Calculated properties

Formula & Symmetry & Functional & Remark & Result & expt. \\
\hline
K2MgH4 & I4/mmm & HSE06 & - & electronic permittivity 2.97; refractive index 1.72; birefringence 0.027; reflectance below the gap 0.070; electronic polarisability 10.3 Å³ per formula unit & - \\
Ba2Ag5BiS6 & C2/m & HSE06 & - & electronic permittivity 7.13; refractive index 2.67; birefringence 0.226; reflectance below the gap 0.207; electronic polarisability 53.2 Å³ per formula unit & - \\
NaTa3O8 & Ibam & r²SCAN & - & electronic permittivity 5.18; ionic permittivity 37.2; refractive index 2.28; birefringence 0.099; reflectance below the gap 0.152; electronic polarisability 18.4 Å³ per formula unit & - \\
cesium sulfamate & Pnma & r²SCAN & has imaginary modes & electronic permittivity 2.33; ionic permittivity 3.86; refractive index 1.53; birefringence 0.029; reflectance below the gap 0.044; electronic polarisability 8.84 Å³ per formula unit & - \\
AgVF6 & P42/mcm & r²SCAN & has imaginary modes & electronic permittivity 4.02; refractive index 2.00; birefringence 0.030; reflectance below the gap 0.112; electronic polarisability 12.5 Å³ per formula unit; highest polar longitudinal frequency 729 cm-1 & - \\
Cs3IO5 & Cmcm & r²SCAN & - & electronic permittivity 2.90; ionic permittivity 5.56; refractive index 1.70; birefringence 0.048; reflectance below the gap 0.068; electronic polarisability 18.5 Å³ per formula unit & - \\
Sr2CoO2Cl2 & I4/mmm & HSE06 & - & electronic permittivity 3.51; refractive index 1.87; birefringence 0.038; reflectance below the gap 0.093; electronic polarisability 13.6 Å³ per formula unit & - \\
beta-lanthanum scandium borate & - & r²SCAN & - & electronic permittivity 3.50; refractive index 1.87; birefringence 0.087; reflectance below the gap 0.092; electronic polarisability 24.1 Å³ per formula unit; highest polar longitudinal frequency 1415 cm-1 & LaSc3(BO3)4 (phase not stated): refractive index 1.828 (single crystal, at 1000 nm, along z) \\